Q: What does DFT-LDA give for zincblende GaP (F-43m, No. 216)?
A: The highest phonon at Γ with LO-TO splitting is 395 cm⁻¹ and the LO phonon at Γ is 395 cm⁻¹.
In experiments on GaP (F-43m), the zone-centre LO phonon is 403 cm⁻¹ (approximate, 430 nm particles with bulk-like spectrum, Raman scattering).

Task: estimate the r2SCAN+U+rVV10 result for rhombohedral CrBr$_3$ (remark: with HSE06's ε∞).
Answer: highest phonon at Γ with LO-TO splitting 315 cm⁻¹

Task: estimate the revPBE result for tetragonal MgF$_2$.
Answer: highest phonon at Γ with LO-TO splitting 575 cm⁻¹

Q: What does r2SCAN+rVV10 give for cubic BP?
A: The highest phonon at Γ with LO-TO splitting is 826 cm⁻¹ and the LO phonon at Γ is 826 cm⁻¹.
When BP (F-43m) is measured, the zone-centre LO phonon is 829 cm⁻¹ (zincblende).

Task: estimate the BLYP result for ferroelectric Nb$_2$Bi$_2$SrO$_9$.
Answer: highest phonon at Γ with LO-TO splitting 819 cm⁻¹

Q: What does HSE06+D3 give for gurimite (V$_2$Ba$_3$O$_8$)?
A: The highest phonon at Γ with LO-TO splitting is 973 cm⁻¹.

Task: estimate the HSEsol result for wurtzite AlN.
Answer: highest phonon at Γ with LO-TO splitting 940 cm⁻¹
Measurements on it find a zone-centre LO phonon of 917 cm⁻¹ (wurtzite, E1, low temperature, first-order Raman scattering).

Task: estimate the optB86b-vdW result for T′-Nd2CuO4 (remark: the same as without the splitting, since it is a metal in optB86b-vdW).
Answer: highest phonon at Γ with LO-TO splitting 506 cm⁻¹